SrScInO4 (space group Cmc21) was studied in HSE06 hybrid DFT (remark: doubtful: it includes the strain energy of another functional's geometry), where its energy relative to the composition-weighted average of SrSc2O4 and SrIn2O4 in their Cmcm forms equals 13.68 meV/atom.